r²SCAN predicts that a Zn atom (bonded to 4 O; 3.14 Å from the defect) at interstitial H (charge -1; as H on metal; nearest metals Zn at 1.6 Å, Zn at 1.7 Å, Ga at 3.0 Å, In at 3.1 Å and Zn at 3.1 Å) in amorphous InGaZnO4 of low density (5.24 g/cm³) (remark: not checked against measurements; a learned potential made the glass; usually not the lowest form at this charge; includes a lasting rearrangement of the glass; without the cell's charged background, about 0.2 eV higher per unit of positive charge; with the core hole its sign may differ) has an initial-state Zn 1s core-level binding energy shift relative to the Zn average in the defect-free film of -0.38 eV and a Zn 1s BE shift (initial state only, same atom, defective minus pristine) of -0.07 eV. ωB97X-D3(BJ) predicts that the gas-phase adduct of YCl₃ with Si₂H₆ preceding the silylation step that forms Y(SiH₃)Cl₂ and SiH₃Cl (spin singlet) has a length of the Y–Cl bond that is cleaved in the reaction of 2.46 Å, a Mayer bond index of the Y-Cl bond that the reaction cleaves of 0.93, a breaking Si–Si bond length of 2.33 Å, a Mayer index for the Si–Si bond that undergoes scission of 0.91, a d(Y–Si) for the bond formed by the reaction of 3.31 Å and an yttrium-silicon bond order from Mayer analysis for the bond that the reaction forms of 0.13. r2SCAN+rVV10 gives the etch step (*Si)2(*SiH)SiF + HF(g) + HF(g) → (*Si)2SiF2 + *SiH2 + HF(g) (HF breaking the Si-Si dimer bond, with a second HF as the proton's relay) on Si(100)(2×1)-H, one H atop each dimer atom (surface area of 1.18 nm² per cell) (remark: not checked against measurements; a better way to the gas may need less; other bonds change too; the product probably lies well above its usual form) an energy of the desorbed gaseous product relative to its adsorbed state of 0.31 eV. ωB97X-D3(BJ) gives the gas-phase reaction HfI4 + Si(OH)(CH3)(OSiH3)2 → Hf(OSi(CH3)(OSiH3)2)I3 + HI (second reactant: a molecular model of a silanol beside a methyl; surface modeled: a low-k organosilicate) a length of the newly formed Hf–O bond in the first product of 1.89 Å, a Hf–O Mayer bond order in the first product (new bond) of 1.15, a Hirshfeld atomic charge of hafnium in product 1 of 0.53 e, a length of the newly formed H–I bond in the second product of 1.61 Å and a H-I Mayer BO (bond formed, product 2) of 0.99.